Task: estimate the r2SCAN with spin–orbit coupling result for LaZnInS3 (Pnma, No. 62).
Answer: valence spin splitting 0.00 meV, valence spin splitting coefficient α 0.00 eV Å, conduction spin splitting 0.00 meV and conduction spin splitting coefficient α 0.00 eV Å

Task: estimate the HSE06 result for BiScGeO5 (C2/c, No. 15).
Answer: calculated band gap 3.8 eV

Q: What does r2SCAN give for Fe6Ni2Pt (C2/m, No. 12)?
A: The magnetisation is 2.02 T and the spin polarisation at Fermi level is -58 %.

Task: estimate the r2SCAN+rVV10 result for Na2RuBr6 (P2_1/c, No. 14).
Answer: mean electron mass 23.00 electron masses

Q: What does r2SCAN give for Ca8Rh2Zn (Cm)?
A: The energy of formation is -0.2 eV per atom.

Q: What does r2SCAN give for Y3Ir4P4 (Immm, No. 71)?
A: The resistivity times mean free path along worst axis is 89.2 ×10⁻¹⁶ Ω m².

Task: estimate the r2SCAN+rVV10 result for Li2Cu2PaTe4 (C2/m, No. 12).
Answer: mean Bader charge (Li) 0.90 e, mean Bader charge (Cu) 0.07 e, mean Bader charge (Pa) 1.76 e and mean Bader charge (Te) -0.92 e

Task: estimate the r2SCAN result for Ta2MoB2 (P4/mbm, No. 127).
Answer: mean interband ε2 from 800 to 2500 nm 42